## triclinic Cr2Ag2O7 (P-1)
r²SCAN results
mean net atomic charge of Ag from Bader analysis: 0.90 e
mean net atomic charge of Cr from Bader analysis: 2.16 e
mean net atomic charge of O from Bader analysis: -0.87 e

## orthorhombic PtPdSr2N2 (Pmmm)
r²SCAN results
worst-axis ρ_0λ: 495 ×10⁻¹⁶ Ω m²

## orthorhombic IrRhCoNb (Pmmm)
r²SCAN results
DOS(E_F) (with SOC): 0.52 per eV per atom
E_coh (SOC): 6.09 eV per atom

## orthorhombic Al8Pd3Sr3 (Immm)
r²SCAN results
11 component of the elastic stiffness tensor in Voigt notation: 139 GPa
12 component of the elastic stiffness tensor in Voigt notation: 42.0 GPa
13 component of the elastic stiffness tensor in Voigt notation: 43.9 GPa
22 component of the elastic stiffness tensor in Voigt notation: 47.6 GPa
23 component of the elastic stiffness tensor in Voigt notation: 10.5 GPa
33 component of the elastic stiffness tensor in Voigt notation: 151 GPa

## tetragonal OsAgBa2O6 (I4/m)
r²SCAN results
4d-projected electron count per Ag site in the occupied bands: 9.8
band center ε_4d − E_VBM of occupied Ag states: -2.65 eV
5p-projected electron count per Ba site in the occupied bands: 5.9
band center ε_5p − E_VBM of occupied Ba states: -12.06 eV
5d-projected electron count per Os site in the occupied bands: 4.8
band center ε_5d − E_VBM of occupied Os states: -6.18 eV

## L12 GaFe3
r²SCAN results
Fermi-level density of states: 0.39 per eV per atom

## tetragonal PdVTi2 (P4/mmm)
r²SCAN results
remark: metallic, and in good metals electrons carry most of the heat
bulk modulus divided by modulus of rigidity: 2.59
longitudinal sound velocity v_L: 5.57 km s⁻¹
transverse sound velocity: 2.81 km s⁻¹
mean sound speed: 3.15 km s⁻¹
Debye temperature: 377 K
κ_min: 1.0 W/mK

## hexagonal TiP (P6_3/mmc)
r²SCAN results
3d-projected electron count per Ti site in the occupied bands: 3.0
DOS-weighted average of E − E_F over occupied Ti 3d states: -2.74 eV
3p-projected electron count per P site in the occupied bands: 3.8
DOS-weighted average of E − E_F over occupied P 3p states: -3.86 eV

## tetragonal BiIn3Pd12 (P4/mmm)
r²SCAN results
electric field gradient (EFG) V_zz at bismuth nuclei: 4.49 ×10²¹ V/m²
asymmetry parameter of the electric field gradient at Bi: 0.00
magnitude of the Bi quadrupole coupling constant: 45.8 MHz
frequency of the uppermost Bi NQR line: 7.63 MHz

## hexagonal Ru2CeBa3O9 (P6_3/mmc)
r²SCAN results
band gap pressure coefficient: -10.0 meV/GPa
calculated slope of E_g versus the natural logarithm of volume: 1.26 eV
calculated direct band gap deformation potential ∂E_g,dir/∂ln V: 1.05 eV
d ln M/d ln V: 2.27
hydrostatic bulk modulus: 126 GPa

## erlichmanite (OsS2)
r²SCAN results
mean net atomic charge of Os from Bader analysis: 0.73 e
mean net atomic charge of S from Bader analysis: -0.37 e

## trigonal USrKBr6 (P-31c)
r²SCAN+U shifted to the HSE06 gap results
static refractive index n(0): 1.71
ε_∞: 2.94
refractive index at 589 nm: 1.76
long-wavelength Δn: 0.022
birefringence value (Δn) at λ = 589 nm: 0.025
reciprocal dispersive power: 21